DFT results

r²SCAN+D4 gives NH4Se3F (P-1) a magnetic moment of 0.00 μB/atom.
r²SCAN+rVV10 gives HfOSe (P213) a computed band gap of 2.76 eV.
r2SCAN meta-GGA gives BaCo2P4 (I4/mmm) (no spin) a computed band gap of 0.00 eV.
HSE06 hybrid DFT gives Rb2FeF6 (I4/mmm) a computed band gap of 3.94 eV.